Compound & Space group & Case & Method & Remark & Result \\
\hline
Sr$_{16}$Bi$_{8}$Sc$_{7}$RhO$_{48}$ & P$\bar{1}$, No. 2 & (110) slab & r²SCAN & may be polar & surface energy 1.19 J/m2 \\
Th$_{2}$(CN$_{2}$)N$_{2}$ & P$\bar{3}$m1, No. 164 & - & HSE & - & calculated least direct gap 3.11 eV; density 7.76 g/cm³; energy above competing phases -175 meV/atom \\
Sc$_{2}$Ti$_{3}$Ge$_{3}$ & P6$_{3}$/mcm, No. 193 & - & r²SCAN & - & density 5.33 g/cm³; energy above competing phases 134 meV/atom; cohesive energy 4.90 eV/atom; states at Fermi level 0.51 per eV per atom \\
SrMg$_{5}$P$_{4}$ & P$\bar{3}$m1, No. 164 & tellurium atom occupying a phosphorus lattice site & a hydrogen-like model (on r2SCAN's band mass) & a hydrogen-like estimate & defect's deepest level by HSE06, from the nearer band edge 0.02 eV; Te's donor level below the conduction-band bottom, by HSE06 0.02 eV \\
TlLaMgTeO$_{6}$ & P4/nmm, No. 129 & antimony atom occupying a tellurium lattice site & the study of a defect (r2SCAN+rVV10, against HSE06's band edges, with one trapped carrier's self-interaction removed) & - & defect's formation energy in mid-gap, under the growth that favours it -0.39 eV \\
Ni$_{6}$CdZnB$_{4}$ & C2/m, No. 12 & - & r²SCAN & - & bulk modulus 195 GPa \\
CdIn3SbTe4 & Pa-3 & - & r2SCAN+rVV10 & - & calculated band gap 0.90 eV \\
Ba24AuIn16P31 & P1 & - & r²SCAN & - & net moment 0.00 μB/atom \\